DFT results

We ran r²SCAN on V4MoFe3 in Pmmm and found that its average interband contribution to Im(ε) in the 800–2500 nm range is 38.
When Cu8In3Sn in R3m is calculated with r²SCAN, the average interband contribution to Im(ε) in the 800–2500 nm range is 67.